low-density amorphous structure of InGaZnO4 at 4.75 grams per cubic centimetre, O atom (bonded to 1 In, 1 Ga and 1 Zn; 2.90 Å from the defect) at an O vacancy holding one H (charge -1; as H on metal; the missing O was bonded to 2 In and 1 Ga; nearest metals Ga at 1.8 Å, In at 2.2 Å, Zn at 2.7 Å, Ga at 3.0 Å and In at 3.2 Å) by r²SCAN (remark: such values missed their lab check; a learned potential made the glass; it may ionize in a larger cell; metals trap two of the electrons, and in HSE06 such forms are almost never as stable as charge +1) → C_Q(¹⁷O) 5.21 MHz, EFG tensor asymmetry 0.24
amorphous In-Zn oxide (In:Zn = 1:3), O atom (bonded to 1 In and 3 Zn; to 2 In and 2 Zn without the defect; 2.03 Å from the defect) at an O vacancy holding one H (charge -1; as H on metal; the missing O was bonded to 1 In and 3 Zn; nearest metals Zn at 1.5 Å, Zn at 2.0 Å, Zn at 2.1 Å, In at 2.1 Å and In at 3.5 Å) by LAK on r2SCAN geometries (remark: such values missed their lab check; a learned potential made the glass; it may ionize in a larger cell; metals trap two of the electrons, and in HSE06 such forms are almost never as stable as charge +1) → C_Q(¹⁷O) -0.81 MHz